First-principles data

- amorphous InGaZnO4 (cooled at 270 K/ps), O atom (bonded to 2 In, 1 Ga and 1 Zn at 1.85 to 2.31 Å), defect-free, quenched sample 7: LAK on r2SCAN geometries (remark: such values missed their lab check; a learned potential made the glass) nuclear quadrupole coupling constant C_Q of ¹⁷O 3.49 MHz